## Ge5 Sn1 V3 (space group C2)
HISS+SOC results
density of states within about 0.2 eV of the Fermi level: 0.318 states/eV per atom

## Ca1 Ga1 Ir1 Sn1 (space group Cmc2$_1$)
r2SCAN+SOC results
density of states within about 0.2 eV of the Fermi level: 0.442 states/eV per atom

## Al1 Ga1 Te2 (space group P4/nmm), biaxially strained by -1.5% in the (001) plane
DFT (LDA) results
remark: doubtful: the k-mesh, or the interpolation on it, may be too coarse
density of states within about 0.2 eV of the Fermi level: 0.447 states/eV per atom

## Au1 Nb1 (space group P4/mmm)
WC results
density of states within about 0.2 eV of the Fermi level: 0.862 states/eV per atom
mean Fermi velocity: 5.248 10⁵ m/s

## Al3PAs2 (space group Immm)
DFT-PBEsol results
density of states within about 0.2 eV of the Fermi level: 0.366 states/eV per atom

## molybdenum diarsenide (space group C2/m), biaxially strained by +2% in the (010) plane
DFT-HSE06 results
density of states within about 0.2 eV of the Fermi level: 0.182 states/eV per atom

## Co2 Nb1 Ru2 Zr1 (space group Imm2), in the unit cell of TiNbRu$_2$Co$_2$
DFT-r2SCAN results
density of states within about 0.2 eV of the Fermi level: 1.041 states/eV per atom

## As1 Mo1 O2 Sr1 (space group P4/mmm)
r2SCAN+rVV10 results
density of states within about 0.2 eV of the Fermi level: 0.344 states/eV per atom